Simulation summary

Within RPBE//rev-vdW-DF2, the reaction SiBr2CH3* → CH3* + SiBr2* on Si-terminated C54-TiSi2(111) (remark: not checked against measurements) is found to have a reaction energy with each species adsorbed separately of 0.32 eV. the gas-phase electron-impact dissociative ionization e + GeF<sub>2</sub>Cl<sub>2</sub> → GeF<sub>2</sub>Cl⁺ + Cl + 2e was studied in PBE0-D3(BJ)//ωB97X-D3(BJ) (remark: not checked against measurements), where its E<sub>th</sub> (thermochemical, 0 K) equals 13.31 eV. Within PBEsol on HSE06 geometries, a vacant Si site in zinc blende Si<sub>0.5</sub>Ge<sub>0.5</sub> (ordered alloy phase, net charge -3, electron spin 1/2, defect symmetry ≈ C2v) is found to have a total spin population on the Ge atoms of 0.54 electrons and a total spin population on the Si atoms of 0.46 electrons. Within r2SCAN, Ta_Mo substitutional defect in amorphous MoN (averaged over sites) (remark: not checked against measurements; a learned potential made the glass) is found to have a substitution energy relative to bulk Ta and bulk Mo of -1.18 eV. A vacant O site in monoclinic ordered Hf<sub>0.5</sub>Zr<sub>0.5</sub>O<sub>2</sub> (No. 7) (O position, neighbour shell 2 Hf + 2 Zr averaging 2.19 Å, spin moment 0 μB at q = 0, 1 μB at q = -1, metastable at q = 0) was studied in r2SCAN (remark: such values missed their lab check), where its reorganization energy in charge state 0, from the optimized geometry of charge state -1 equals 0.78 eV, its Huang–Rhys factor in charge state 0, starting from the geometry of charge state -1 equals 19, its effective phonon energy at charge 0, 0/-1 configuration coordinate equals 31 meV and its effective phonon energy at charge -1, 0/-1 configuration coordinate equals 28 meV. Fe on the In site in bixbyite In<sub>2</sub>O<sub>3</sub> (No. 206) (charge +2, spin 3/2, on the In site with 6 O at a mean 2.18 Å, about S6 symmetry, nucleus: O with 1 Fe at 1.91 Å and 3 In at 2.25 to 2.33 Å, 1.91 Å from the atom with the most spin, mean of 6 alike) was studied in HSE06, where its isotropic hyperfine interaction with the oxygen-17 nucleus equals -6.08 MHz, its ¹⁷O axial hyperfine parameter b with A∥ = a + 2b equals 6.08 MHz, its ¹⁷O quadrupole coupling constant equals -6.78 MHz, its η equals 0.19, its spin density integrated over the atom's Voronoi cell equals -0.046 electrons and its s-orbital spin population in the atom's PAW sphere equals 0.001 electrons. Within ωB97X-D3(BJ), gaseous SnH2 (name: tin dihydride) is found to have a distance from central Sn to ligand H of 1.763 Å and a hydrogen–tin–hydrogen angle of 91 °. A Zn atom (bonded to 4 O; 3.25 Å from the defect) at interstitial H (charge +1; as a hydroxyl; nearest metals Ga at 2.4 Å, Ga at 2.5 Å, Zn at 2.8 Å, Zn at 2.9 Å and Zn at 3.3 Å) in amorphous Ga-Zn oxide (Ga:Zn = 2:1) was studied in LAK on r2SCAN geometries (remark: such values missed their lab check; a learned potential made the glass; includes a lasting rearrangement of the glass), where its ⁶⁷Zn quadrupole coupling constant (C_Q) equals -10.0 MHz.